Calculated properties

Within PBEsol, AuZn2 (C2/m) is found to have a ρ of 12.09 g/cm3, a mean distance to the closest neighbouring atom of 2.657 angstrom, a lattice parameter along the a axis of 9.827 angstrom, a length of lattice vector b of 2.898 angstrom, a unit-cell edge length c of 6.546 angstrom and a lattice parameter β (conventional cell) of 105.0 deg.
Within r2SCAN, NiPd₃Zn₄As₄ (nickel palladium zinc arsenide) (No. 215) is found to have a ρ of 7.757 g/cm3, a mean distance to the closest neighbouring atom of 2.455 angstrom, a lattice parameter along the a axis of 5.858 angstrom, a mean nearest-neighbour (NN) distance of nickel for a coordination number of 8 of 2.421 angstrom and a mean nearest-neighbour (NN) distance of palladium for a coordination number of 8 of 2.578 angstrom.
Within r2SCAN, Cd₃ZnTe₄ (cadmium zinc telluride) (No. 160) is found to have a ρ of 5.649 g/cm3, a mean distance to the closest neighbouring atom of 2.766 angstrom, a lattice parameter along the a axis of 4.553 angstrom, a unit-cell edge length c of 44.86 angstrom and an average Te-site bond length (4 nearest neighbors) of 2.795 angstrom.
In₂B₂PSb₃ (No. 160) was studied in r2SCAN, where its ρ equals 5.637 g/cm3, its mean distance to the closest neighbouring atom equals 2.355 angstrom, its lattice parameter along the a axis equals 4.023 angstrom, its unit-cell edge length c equals 40.83 angstrom and its average B-site bond length (4 nearest neighbors) equals 2.351 angstrom.
ZrTiPd intermetallic (No. 63) was studied in r2SCAN, where its ρ equals 7.527 g/cm3, its mean distance to the closest neighbouring atom equals 2.798 angstrom, its lattice parameter along the a axis equals 4.560 angstrom, its length of lattice vector b equals 10.37 angstrom, its unit-cell edge length c equals 4.582 angstrom and its mean nearest-neighbour (NN) distance of zirconium for a coordination number of 14 equals 3.064 angstrom.
AgCuAl2S4 (I-42m) was studied in r2SCAN, where its ρ equals 3.726 g/cm3, its mean distance to the closest neighbouring atom equals 2.312 angstrom, its lattice parameter along the a axis equals 5.307 angstrom, its unit-cell edge length c equals 11.19 angstrom and its average S-site bond length (4 nearest neighbors) equals 2.345 angstrom.
Within r2SCAN, zirconium titanate (No. 109) is found to have a ρ of 4.838 g/cm3, a mean distance to the closest neighbouring atom of 1.969 angstrom, a lattice parameter along the a axis of 6.696 angstrom, a unit-cell edge length c of 6.219 angstrom and an average Zr-site bond length (6 nearest neighbors) of 2.090 angstrom. Measurements on ZrTiO4 (orthorhombic, Pbcn) find a density of 5.15 g/cm³ (theoretical density from unit cell).
TiRuRhGe (titanium ruthenium rhodium germanide) (No. 216) was studied in PBEsol, where its ρ equals 9.760 g/cm3, its mean distance to the closest neighbouring atom equals 2.617 angstrom, its lattice parameter along the a axis equals 6.044 angstrom and its average Ti-site bond length (8 nearest neighbors) equals 2.617 angstrom.